Simulation summary

DFT (r2SCAN) run on monoclinic HfO2, (S_O + V_O) complex, defect charge +2, O site with CN = 3, host d(O–Hf) = 2.04–2.14 Å (remark: such values missed their lab check, which had only other elements; the frozen core may make Hf's shifts 10 to 20% too large) finished: initial-state Hf 4f binding-energy shift from the perfect crystal (one atom 2.0 Å from the defect's centre) = 0.52 eV, initial-state Hf 4f binding-energy shift from the perfect crystal (one atom 2.7 Å from the defect's centre, the 3rd highest in value of 3 sorts there) = 0.46 eV, initial-state Hf 4f binding-energy shift from the perfect crystal (one atom 2.7 Å from the defect's centre, the 2nd highest in value of 3 sorts there) = 0.55 eV, initial-state Hf 4f binding-energy shift from the perfect crystal (one atom 2.7 Å from the defect's centre, the highest in value of 3 sorts there) = 0.70 eV, initial-state Hf 4f binding-energy shift from the perfect crystal (one atom 3.6 Å from the defect's centre) = 0.54 eV